Computed values

Calculations on Be4GaO4N (space group Imm2) (temperature: 300, grain: 20) with Boltzmann equation in r2SCAN yield a r2SCAN BTE lattice thermal conductivity at 300 K, averaged over x, y and z of 59.04 W m-1 K-1, a minimum principal component of κ_ph(300 K) from the BTE at the r²SCAN level of 18.56 W m-1 K-1, a κ_L anisotropy (max/min) at 300 K from the r²SCAN phonon BTE of 4.77, an average relative linewidth ⟨Γ/ω⟩ at 300 K from the r2SCAN phonon Boltzmann equation of 0.55 %, a ratio of coherence conductivity κ_c to total lattice thermal conductivity κ_L at 300 K (BTE with the r2SCAN functional) of 0.50 % and a r²SCAN κ_l,avg at T = 300 K and grain size d = 20 nm of 18.8 W m-1 K-1.

Calculations on FeSeS (space group Pbca) with r2SCAN+rVV10 yield a magnetic moment of 0.00 μB/atom.

With r2SCAN, we obtain for Mn2TaGa (space group Fm-3m) a G-modulus of 60 GPa and a modulus of elasticity in tension of 154 GPa.

With PBEsol, we obtain for TaPd4 (space group I4/m) a density of 13.52 g/cm^3 and a density of states at the Fermi level of 0.86 per eV per atom.